Computed values

[transition-state theory on rev-vdW-DF2//r²SCAN+rVV10] bare Ru(0001), reaction RuO4 → RuO3* + O* at a full inhibitor layer of (dimethylamino)trimethylsilane (bound by SiMe3(NMe2) → SiC5H14N* + ½ H2; 1.9 per nm²), 1.57 nm² cell, gas at 10 Pa (remark: not checked against measurements; from a constrained structure, not a true saddle; the inhibitors move aside, over an unknown barrier; with estimated vibrations): base-10 logarithm of the reactive sticking coefficient, 250 °C = 0.0
[DFT (LDA)] a 5-layer stack of InSe in AbbA BccB AbbA BccB AbbA stacking, sites lettered from the bottom, anions in capitals (remark: not checked against measurements): absolute VBM position (referenced to the vacuum above) = -5.487 eV, conduction band edge Ec relative to the vacuum level on the upper side = -4.901 eV
[DFT-r2SCAN] non-crystalline In-Ga oxide of metal composition In:Ga = 3:1, In atom (bonded to 5 O; 3.20 Å from the defect) at an O vacancy holding one H (charge +1; as H on metal; the missing O was bonded to 4 In; nearest metals In at 2.0 Å, In at 2.4 Å, In at 2.5 Å, In at 2.6 Å and In at 3.2 Å) (remark: not checked against measurements; a learned potential made the glass; without the cell's charged background, about 0.2 eV higher per unit of positive charge; with the core hole its sign may differ): In 1s BE shift (initial state only) vs. mean In BE of the defect-free film = 0.04 eV, initial-state indium 1s core-electron binding energy minus that of the same atom without the defect = 0.00 eV
[optB88-vdW//r²SCAN+rVV10] clean (110) facet of Mo, reaction RuCp2 → Ru(C5H5)* + C5H5* (RuCp2 = bis(cyclopentadienyl)ruthenium), simulation cell cross-section 1.12 nm² (remark: not checked against measurements): reaction energy to the adsorbed products, relative to the separated reactants = -4.07 eV
[HSE06 on r²SCAN+rVV10 geometries] wurtzite Al0.83Sc0.17N with Y on 8.33% of the cation sites, stress-free, one quasi-random Al36Sc8Y4N48 cell (remark: this method missed its lab check): calculated electronic band gap (counting any defect levels) = 4.69 eV
[HSE06 ΔSCF on r²SCAN+rVV10 geometries] hydroxylated α-Al2O3(0001) surface with 15.3 bridging OH groups per nm², surface O atom (bonded to 2 Al, and to Hf of the adsorbate; 0.1 Å below the adsorbate-free surface's top heavy atom; one of 2 alike) beside the adsorbed product of the step O-H* + O-HfCl3* → (O)2HfCl2* + HCl (earlier: HfCl4 binds at O-H and loses Cl as HCl), adsorption density 0.73 nm⁻² (remark: its lab check passed, but had no case like this; the product may have lower forms): EB(O 1s) (adsorbate-free surface E_vac = 0, calibrated to one experimental line) = 534.11 eV, ΔEB(O 1s) relative to the substrate line = -0.04 eV
[LAK + Landauer transport] the bcc Mo(110) / about 5 Å of melt-quenched TaN / bcc Mo(110) junction, the lowest in energy of 3 small samples, listed from the bottom up, close-packed rows parallel (remark: the same calculation in r2SCAN missed its lab check on sharp joins of pure metals; a learned potential made the glass; the film has reacted with the leads): specific resistance (resistance × area) = 2.68 fΩ m², electron reflection coefficient R (mean) = 74.9 %, Landauer–Büttiker conductance per unit area = 0.2799 ×10¹⁵ S/m²
[DD-r²SCAN] IGZO (P2/m), point defect Rh_Ga, cations ordered, energetically most favourable configuration at each charge (remark: not checked against measurements): (+2/+1) thermodynamic transition level above the valence band edge = 0.94 eV, pressure derivative of the (+2/+1) level position above the valence-band maximum = -18 meV/GPa, pressure derivative of the (+2/+1) level depth below the conduction-band minimum = 41 meV/GPa
[RPBE//r²SCAN+rVV10] clean Ge(001)-(2×1) surface, reaction GeH4(g) → GeH3* + H* (dissociative adsorption; GeH3 goes to the Sn atom and H to the Ge atom) at neighbouring atoms of two dimers in one row (bare Ge and bare Sn), periodic surface cell, 2.56 nm² (remark: not checked against measurements): E_ads before reaction (negative = bound) = 0.20 eV, ΔE_rxn from the separated reactants to the product = -0.50 eV
[r²SCAN+rVV10] SiH3(NiPr2) adsorbed on bare β-Ga2O3(010), coverage 0.73 per nm², intact (remark: partly dissociated, with a bond stretched by over 18%; the surface is metastable, as it has a lower form; at best metastable, as a reacted form is lower in r2SCAN+rVV10): shortest bond from adsorbate N to surface Ga = 2.01 angstrom, shortest bond from adsorbate H to surface Ga = 1.75 angstrom, shortest bond from adsorbate Si to surface O = 1.68 angstrom, largest adsorption-induced change in Si-N bond length = 0.350 angstrom, largest adsorption-induced change in Si-H bond length = 0.196 angstrom, largest adsorption-induced change in C-N bond length = 0.047 angstrom
[TASK] normal near-interface Si-Si bond with F introduced at the site in model 3 of the SiO2/Si(001) stack, 1.6 Å from interface 1 on the Si side (remark: one site in one model; the passivant doesn't stay bonded at the defect; the defect moves or rebonds away from this site; the same calculation in HSE06 missed its lab check): (0/-1) charge transition level above the Si VBM = 0.86 eV
[RPBE] 4-atom rhodium nucleus on the clean distorted cubic TaN(100) surface, lowest-lying isomer found, unreacted with the support (remark: the same calculation in r2SCAN+rVV10 missed its lab check; a soft, vacancy-free slab, unlike the real crystal): energy released per atom when isolated adatoms aggregate into the cluster (positive if exothermic) = 0.41 eV, E/atom above the bulk metal = 0.73 eV, per-atom atomization energy of the supported cluster, to free atoms and the bare surface = 4.25 eV